Calculated properties

At the PET-OMAD-S (machine-learned potential) level, orthorhombic MgHgBeS3 (Imm2, No. 44) shows a lowest ω_opt(Γ) (< 0 if imaginary) of 38.37 cm⁻¹.